Computed values

Within DFT (r2SCAN), orthorhombic BiZnInS4 (Imma, orthorhombic) is found to have an electronic permittivity of 8.01, an ionic permittivity of 10.4, a refractive index of 2.83, a birefringence of 0.049, a reflectance below the gap of 0.228 and an electronic polarisability of 27.2 Å³ per formula unit.
hexagonal KSrBe2(BO3)2F (P63/m, hexagonal) (300 K) was studied in DFT (r2SCAN), where its lattice thermal conductivity within one 100 nm grain (a) equals 2.8 W/(m K), its lattice thermal conductivity within one 100 nm grain (b) equals 2.8 W/(m K) and its lattice thermal conductivity within one 100 nm grain (c) equals 1.3 W/(m K).
Within DFT (r2SCAN), tetragonal RhSbO4 (I41md, tetragonal) is found to have a volume of 11 Å³ per atom.
Within r²SCAN+rVV10, trigonal SrAg2(CO3)2 (P-3, trigonal) (remark: without LO-TO splitting) is found to have a highest zone-center phonon of 1403 cm⁻¹.